h-TiAl2, +1% [010] uniaxial strain | EAM (force field) | total energy per atom referenced to zero strain 0.568 meV atom⁻¹ | applied uniaxial stress (σ > 0 for tension) 1.098 GPa